pyrite cobalt disulfide, (001) slab, 10.8 Å film by DFT-r2SCAN (remark: doubtful: it includes the strain energy of another functional's geometry) → surface energy 0.44 J/m2
ordered NbAs0.5P0.5 [Pc], (010) slab, 9.6 Å film by DFT-PBE (remark: doubtful: it includes the strain energy of another functional's geometry) → surface energy 1.82 J/m2
ruthenium, (10-10) slab, 11.6 Å film by DFT-PBEsol (remark: doubtful: it includes the strain energy of another functional's geometry) → surface energy 3.37 J/m2
intermetallic FeCoNi [Imm2], (010) slab, 8.8 Å film by EAM (force field) → surface energy 1.85 J/m2